Calculated properties

compound & system & theory & remark & transition-state energy relative to the separated reactants [eV] & transition-state energy relative to the adsorbed state [eV] & reaction energy with the products still adsorbed, referenced to the separated reactants [eV] & ΔE, separated reactants → separated products [eV] \\
\hline
amorphous SiO2 with 4.1 OH per nm² & reaction O-[C3H9Si]* + WCl5 → O-WCl4* + [C3H9Si]Cl at a full inhibitor layer of (dimethylamino)trimethylsilane (bound by SiMe3(NMe2) + H* → SiC3H9* + C2H7N; 2.8 per nm²), 1.45 nm² cell & rev-vdW-DF2//r²SCAN+rVV10 & not checked against measurements; one patch of a glass that a learned potential made; the slab has a lower form & 1.45 & 1.90 & 0.69 & 0.08 \\